Calculations on Mo((CH3)3CN)(N(CH3)2) adsorbed on Si-terminated Mo5Si3(110) with rev-vdW-DF2 (remark: a ligand is bound by another atom than usual) yield a d_Mo–C of the adsorbed species of 2.62 Å and a d_Mo–H of the adsorbed species of 2.11 Å.